[r2SCAN+rVV10] cubic VN(100)/cubic CaS(100), coincidence cell 2 (remark: this method failed a lab check: work of separation): work of separation = 0.655 J/m²
[r2SCAN+rVV10] cubic PbTe(110)/cubic InSb(110), coincidence cell 2: work of separation = 0.796 J/m², shortest distance across = 2.91 Å, interface dipole = -0.219 eV
[HSE06 + SOC] interface of In0.25Ga0.75As0.1875Sb0.8125 with AlGaSb (75% Al) (substrate: GaSb(001)): electron barrier from the first layer into the second = 0.740 eV, hole barrier from the first layer into the second = 0.275 eV, calculated first layer's gap = 0.335 eV, calculated second layer's gap = 1.35 eV
[r2SCAN+rVV10 with HSE06 band edges] trigonal MgCl2(0001) with a WC-type MoP(10-11) overlayer (remark: this method failed a lab check: a barrier's change between two metals on one substrate): electron barrier = 1.35 eV, hole barrier = 5.65 eV